4H-silicon carbide, Sc(Si)–P(C) complex, in its lowest form at each charge by DFT-HSE06 (remark: not checked against measurements) => defect relaxation volume in charge state +1 at E_F = E_VBM 19.5 Å³, relaxation volume (charge state +1, electron reservoir at the CBM) 19.8 Å³, ∂E^f/∂ε_biax, (001) plane, tensile ε > 0, q = +1, E_F = VBM -664 meV/%, lowest slope of formation energy vs. tensile strain among defect orientations, uniaxial stress along [100], charge +1, Fermi level at the valence band maximum -264 meV/%, max ∂E_form/∂ε for [100] uniaxial stress, tension positive, maximum taken over orientations, charge state q = +1, ε_F = VBM -259 meV/%
corundum (alumina), Zr(Al)–C(O) complex, in its lowest form at each charge by DD-r²SCAN (remark: not checked against measurements) => defect relaxation volume in charge state -1 at E_F = E_VBM 17.6 Å³, relaxation volume (charge state -1, electron reservoir at the CBM) 9.5 Å³, ∂E^f/∂ε_biax, (001) plane, tensile ε > 0, q = -1, E_F = VBM -617 meV/%, lowest slope of formation energy vs. tensile strain among defect orientations, uniaxial stress along [100], charge -1, Fermi level at the valence band maximum -228 meV/%, max ∂E_form/∂ε for [100] uniaxial stress, tension positive, maximum taken over orientations, charge state q = -1, ε_F = VBM -207 meV/%